compound, space group, theory, remark, result
cubic Ba₂BiSbO₆, -, r2SCAN, has imaginary modes, frequency of the most unstable phonon mode -104 cm-1; maximum phonon frequency 712 cm-1
BaSnGeO₅, "C2/c, No. 15", r2SCAN, has imaginary modes, frequency of the most unstable phonon mode -22 cm-1; maximum phonon frequency 830 cm-1; zone-center wavenumber νLO of the highest longitudinal mode 830 cm-1
CaCuF₆, "P1̄, No. 2", r2SCAN, has imaginary modes, frequency of the most unstable phonon mode -39 cm-1; maximum phonon frequency 688 cm-1; zone-center wavenumber νLO of the highest longitudinal mode 681 cm-1
PbS2, Pnnm, r2SCAN+rVV10, has imaginary modes, frequency of the most unstable phonon mode -69 cm-1; maximum phonon frequency 490 cm-1
Sc₃In₃TiS₈, "R3̄m, No. 166", r2SCAN, has imaginary modes, frequency of the most unstable phonon mode -18 cm-1
Sr₄Ti₄O₁₁, "Amm2, No. 38", r2SCAN+U, has imaginary modes, frequency of the most unstable phonon mode -316 cm-1
VO₂, "Imm2, No. 44", r2SCAN+U, has imaginary modes, frequency of the most unstable phonon mode -144 cm-1; maximum phonon frequency 756 cm-1; zone-center wavenumber νLO of the highest longitudinal mode 740 cm-1
Ca₂Mn(BO₃)₂, "C2/m, No. 12", r2SCAN+U, has imaginary modes, frequency of the most unstable phonon mode -39 cm-1; maximum phonon frequency 1415 cm-1; zone-center wavenumber νLO of the highest longitudinal mode 1415 cm-1